DFT results

| formula | space group | system | experiment | method | remark | top optical phonon [cm-1] |
|---|---|---|---|---|---|---|
| PbWO$_4$ | I4$_1$/a | using the CaWO$_4$ cell parameters | unstrained PbWO4 (scheelite, I41/a): highest zone-centre phonon = 905 cm⁻¹ (Ag W-O stretch, Raman) | PET-OMat-S (machine-learned potential) | without LO-TO splitting | 883 |
| GaAlAsSb | Pmm2 | -0.5% biaxial strain parallel to (001) | - | r²SCAN | without LO-TO splitting | 352 |
| CsKTl$_2$Pb$_2$ | P4mm | - | - | HISS | without LO-TO splitting | 100 |
| HfZr$_4$ | Immm | +2% (010) biaxial strain, out-of-plane dimension fixed | - | HSE | without LO-TO splitting | 175 |